Computed values

* ordered Pd₃Ga₀.₇₅Al₀.₂₅ in #123: r²SCAN states at the Fermi level 0.79 per eV per atom
* Mo₁₂P₇ in #174: r²SCAN states at the Fermi level per eV per atom of its element (Mo 4d) 0.74, states at the Fermi level per eV per atom of its element (P 3p) 0.12